Simulation summary

[r²SCAN] MgRuIrAl (F-43m): V/N = 13.9 Å³/atom
[Hartree-Fock] KPt2Se3 (R-3m) (remark: doubtful: it relaxed to a cell whose proportions differ from the given one's by over 8%): V/N = 28.2 Å³/atom